compound & space group & system & theory & energy of formation [eV per atom] & lab value \\
\hline
Ca3LaSi4 & Pmm2 & - & DFT (r2SCAN) & -0.66 & - \\
Al3MgNOF12 & #8 & - & r²SCAN+rVV10 & -3.33 & - \\
ZrTiO4 (zirconium titanium oxide) & #88 & - & DFT (r2SCAN) & -3.54 & ZrTiO4 (Pbcn): formation enthalpy = -2024.1 kJ/mol (298 K) \\
CeSn7O16 (cerium tin oxide) & #113 & without spin polarization & hybrid DFT (HSE06) & -1.87 & - \\
Ga2Cd5Sb2S5 & #44 & - & r²SCAN+rVV10 & -0.58 & - \\
Sb4O4BrF3 & #7 & - & r²SCAN+rVV10 & -1.72 & - \\
W6BaBr3Cl11 & #146 & - & DFT (r2SCAN) & -1.14 & - \\
Cu6TaNbTe8 & F-43m & - & DFT (r2SCAN) & -0.34 & - \\
AuCuSiTe3 & #9 & - & DFT (r2SCAN) & -0.06 & - \\
Cu5Al9TiS20 & C2/m & - & DFT (r2SCAN) & -1.00 & - \\
Cs2Mg8Te9 & Pm-3m & - & r²SCAN+rVV10 & -1.07 & - \\
SiO4S & #62 & - & r²SCAN+rVV10 & -1.96 & - \\
Ta10Sb5As2Te & Pm & - & r²SCAN+rVV10 & -0.32 & - \\
YTaRu4Ge2 (yttrium tantalum ruthenium germanide) & #123 & - & DFT (r2SCAN) & -0.48 & - \\
UWO6 & P21 & - & r²SCAN+U & -2.75 & - \\
Tl2CdSnS4 (thallium cadmium tin sulfide) & #121 & - & DFT (r2SCAN) & -0.58 & - \\